[DFT (LDA)] tin-doped tetragonal-phase ZrO2 (P42/nmc), doping level 6.25% of cation sites, on a (111) polar-phase template at -2% epitaxial strain, in its own energetically favored orientation, one Zr30Sn2O64 quasirandom configuration (remark: not checked against measurements): smallest pseudocubic lattice constant = 5.013 angstrom, intermediate pseudocubic lattice parameter = 5.020 angstrom, pseudocubic long-axis length = 5.119 angstrom
[DFT (LDA)] ZrO2 in the monoclinic P21/c phase with cation-site fractions of 6.25% La and 6.25% Sc and a compensating O-site vacancy fraction of 3.12%, zero stress, one Zr28La2Sc2O62 special quasirandom structure (SQS) (remark: not checked against measurements): smallest pseudocubic lattice constant = 5.121 angstrom, intermediate pseudocubic lattice parameter = 5.183 angstrom, pseudocubic long-axis length = 5.249 angstrom
[DFT (r2SCAN)] polar orthorhombic (Pca21) Hf0.5Zr0.5O2, clamped to the polar phase's (011) plane at +2% biaxial strain, in its own lowest orientation, one quasi-random Hf16Zr16O64 cell (remark: not checked against measurements): smallest pseudocubic lattice constant = 5.058 angstrom, intermediate pseudocubic lattice parameter = 5.099 angstrom, pseudocubic long-axis length = 5.372 angstrom
[r2SCAN+rVV10] monoclinic (P21/c) Hf0.5Zr0.5O2 with Y on 6.25% of cation sites and Cl on 3.12% of anion sites, zero stress, one Hf15Zr15Y2O62Cl2 special quasirandom structure (SQS) (remark: not checked against measurements): smallest pseudocubic lattice constant = 5.137 angstrom, intermediate pseudocubic lattice parameter = 5.259 angstrom, pseudocubic long-axis length = 5.277 angstrom
[DFT (LDA)] antipolar Hf0.5Zr0.5O2 (orthorhombic, Pbca, No. 61) with cation-site occupancies of 6.25% Al and 6.25% Gd and a compensating O-site vacancy fraction of 3.12%, zero stress, one Hf14Zr14Al2Gd2O62 special quasirandom structure (SQS) (remark: not checked against measurements): smallest pseudocubic lattice constant = 4.999 angstrom, intermediate pseudocubic lattice parameter = 5.023 angstrom, pseudocubic long-axis length = 5.151 angstrom
[DFT (LDA)] antipolar orthorhombic (Pbca) Hf0.5Zr0.5O2 with Lu on 6.25% of the cation sites and compensating vacancies on 1.56% of the O sites, clamped to the polar phase's (001) plane at 0% biaxial strain, in its own lowest orientation, one quasi-random Hf15Zr15Lu2O63 cell (remark: not checked against measurements): smallest pseudocubic lattice constant = 5.007 angstrom, intermediate pseudocubic lattice parameter = 5.027 angstrom, pseudocubic long-axis length = 5.201 angstrom
[DFT (LDA)] cerium-doped HfO2 in the polar Pca2_1 phase, Ce on 6.25% of cation sites, on a (001) polar-phase template at +3% epitaxial strain, in its own energetically favored orientation, one Hf30Ce2O64 quasirandom configuration (remark: not checked against measurements): smallest pseudocubic lattice constant = 4.904 angstrom, intermediate pseudocubic lattice parameter = 5.156 angstrom, pseudocubic long-axis length = 5.356 angstrom
[DFT (r2SCAN)] antipolar Pbca phase of HfO2 with Sr and Mo substituted on 3.12% and 3.12% of the cation sites, respectively, zero stress, one Hf30SrMoO64 special quasirandom structure (SQS) (remark: not checked against measurements): smallest pseudocubic lattice constant = 5.019 angstrom, intermediate pseudocubic lattice parameter = 5.079 angstrom, pseudocubic long-axis length = 5.237 angstrom
[DFT (LDA)] antipolar orthorhombic (Pbca) ZrO2 doped with 6.25 cat.% Ga, charge-compensated by oxygen vacancies on 1.56% of the O sites, on a (001) polar-phase template at +1% epitaxial strain, in its own energetically favored orientation, one Zr30Ga2O63 quasirandom configuration (remark: not checked against measurements): smallest pseudocubic lattice constant = 4.940 angstrom, intermediate pseudocubic lattice parameter = 5.057 angstrom, pseudocubic long-axis length = 5.249 angstrom
[r2SCAN+rVV10] monoclinic (P21/c) HfO2 with Sc on 12.5% of the cation sites and Mo on 6.25% of the cation sites, stress-free, one quasi-random Hf26Sc4Mo2O64 cell (remark: not checked against measurements): smallest pseudocubic lattice constant = 5.071 angstrom, intermediate pseudocubic lattice parameter = 5.171 angstrom, pseudocubic long-axis length = 5.237 angstrom
[r2SCAN+rVV10] antipolar orthorhombic (Pbca) HfO2 doped with 6.25 cat.% Mg, charge-compensated by oxygen vacancies on 3.12% of the O sites, on a (111) polar-phase template at +2% epitaxial strain, in its own energetically favored orientation, one Hf30Mg2O62 quasirandom configuration (remark: not checked against measurements): smallest pseudocubic lattice constant = 5.067 angstrom, intermediate pseudocubic lattice parameter = 5.085 angstrom, pseudocubic long-axis length = 5.248 angstrom
[DFT (LDA)] antipolar orthorhombic (Pbca) Hf0.5Zr0.5O2 with Sn on 6.25% of the cation sites, clamped to the polar phase's (001) plane at +2% biaxial strain, in its own lowest orientation, one quasi-random Hf15Zr15Sn2O64 cell (remark: not checked against measurements): smallest pseudocubic lattice constant = 4.886 angstrom, intermediate pseudocubic lattice parameter = 5.095 angstrom, pseudocubic long-axis length = 5.305 angstrom
[r2SCAN+rVV10] tetragonal (P42/nmc) Hf0.75Zr0.25O2 with Ca on 6.25% of the cation sites and compensating vacancies on 3.12% of the O sites, stress-free, one quasi-random Hf23Zr7Ca2O62 cell (remark: not checked against measurements; the tetragonal cell is distorted, and is tetragonal only on average): smallest pseudocubic lattice constant = 5.095 angstrom, intermediate pseudocubic lattice parameter = 5.096 angstrom, pseudocubic long-axis length = 5.138 angstrom
[DFT (LDA)] t-ZrO2:Sc (P42/nmc) with 12.5% Sc on the cation sublattice and 3.12% charge-compensating V_O on the O sublattice, on a (001) polar-phase template at +2% epitaxial strain, in its own energetically favored orientation, one Zr28Sc4O62 quasirandom configuration (remark: not checked against measurements; the tetragonal cell is distorted, and is tetragonal only on average): smallest pseudocubic lattice constant = 5.076 angstrom, intermediate pseudocubic lattice parameter = 5.125 angstrom, pseudocubic long-axis length = 5.251 angstrom
[r2SCAN+rVV10] polar orthorhombic (Pca21) ZrO2 with La on 6.25% of the cation sites and Ta on 6.25% of the cation sites, clamped to the polar phase's (001) plane at +2% biaxial strain, in its own lowest orientation, one quasi-random Zr28La2Ta2O64 cell (remark: not checked against measurements): smallest pseudocubic lattice constant = 5.036 angstrom, intermediate pseudocubic lattice parameter = 5.199 angstrom, pseudocubic long-axis length = 5.396 angstrom
[r2SCAN+rVV10] antipolar orthorhombic (Pbca) Hf0.25Zr0.75O2 doped with 12.5 cat.% Y, charge-compensated by oxygen vacancies on 3.12% of the O sites, zero stress, one Zr21Hf7Y4O62 special quasirandom structure (SQS): smallest pseudocubic lattice constant = 5.072 angstrom, intermediate pseudocubic lattice parameter = 5.135 angstrom, pseudocubic long-axis length = 5.265 angstrom
[DFT (r2SCAN)] nonpolar orthorhombic Pbcn Hf0.5Zr0.5O2 co-doped with 3.12% La on the cation sublattice and 1.56% H on the anion sublattice, zero stress, one Zr16Hf15LaO63H special quasirandom structure (SQS) (remark: not checked against measurements): smallest pseudocubic lattice constant = 4.977 angstrom, intermediate pseudocubic lattice parameter = 5.233 angstrom, pseudocubic long-axis length = 5.722 angstrom
[r2SCAN+rVV10] tetragonal (P42/nmc) HfO2 with Ca on 3.12% of the cation sites and W on 3.12% of the cation sites, stress-free, one quasi-random Hf30CaWO64 cell (remark: not checked against measurements): smallest pseudocubic lattice constant = 5.061 angstrom, intermediate pseudocubic lattice parameter = 5.062 angstrom, pseudocubic long-axis length = 5.178 angstrom
[DFT (r2SCAN)] oxygen-deficient ferroelectric o-phase ZrO2 (Pca2_1), uncompensated, O-site vacancy fraction 1.56%, lattice-matched to the (111) plane of the polar phase at -2% biaxial strain, in its own lowest-energy orientation, Zr32O63 supercell (remark: not checked against measurements): smallest pseudocubic lattice constant = 5.042 angstrom, intermediate pseudocubic lattice parameter = 5.054 angstrom, pseudocubic long-axis length = 5.234 angstrom
[DFT (LDA)] monoclinic P21/c Hf0.5Zr0.5O2 with 6.25% cation-site Tb doping and 1.56% of O sites vacant for charge compensation, zero stress, one Hf15Zr15Tb2O63 special quasirandom structure (SQS) (remark: not checked against measurements): smallest pseudocubic lattice constant = 5.105 angstrom, intermediate pseudocubic lattice parameter = 5.167 angstrom, pseudocubic long-axis length = 5.259 angstrom
[DFT-PBEsol] titanium-doped tetragonal-phase Hf0.5Zr0.5O2 (P42/nmc), doping level 12.5% of cation sites, on a (001) polar-phase template at -2% epitaxial strain, in its own energetically favored orientation, one Hf14Zr14Ti4O64 quasirandom configuration (remark: not checked against measurements; the tetragonal cell is distorted, and is tetragonal only on average): smallest pseudocubic lattice constant = 4.892 angstrom, intermediate pseudocubic lattice parameter = 5.121 angstrom, pseudocubic long-axis length = 5.251 angstrom
[r2SCAN+rVV10] t-Hf0.5Zr0.5O2:Ag (P42/nmc) with 6.25% Ag on the cation sublattice and 4.69% charge-compensating V_O on the O sublattice, zero stress, one Hf15Zr15Ag2O61 special quasirandom structure (SQS) (remark: not checked against measurements; the tetragonal cell is distorted, and is tetragonal only on average): smallest pseudocubic lattice constant = 5.101 angstrom, intermediate pseudocubic lattice parameter = 5.101 angstrom, pseudocubic long-axis length = 5.156 angstrom
[DFT (LDA)] polar Pca2₁ phase of HfO2 with 6.25 cat.% Sc and compensating vacancies on 1.56% of O sites, on a (001) polar-phase template at 0% epitaxial strain, in its own energetically favored orientation, one Hf30Sc2O63 quasirandom configuration (remark: not checked against measurements): smallest pseudocubic lattice constant = 4.977 angstrom, intermediate pseudocubic lattice parameter = 5.009 angstrom, pseudocubic long-axis length = 5.174 angstrom
[DFT-PBEsol] antipolar orthorhombic (Pbca) Hf0.5Zr0.5O2 doped with 3.12 cat.% Be, charge-compensated by oxygen vacancies on 1.56% of the O sites, on a (001) polar-phase template at -2% epitaxial strain, in its own energetically favored orientation, one Zr16Hf15BeO63 quasirandom configuration (remark: not checked against measurements): smallest pseudocubic lattice constant = 4.932 angstrom, intermediate pseudocubic lattice parameter = 5.132 angstrom, pseudocubic long-axis length = 5.246 angstrom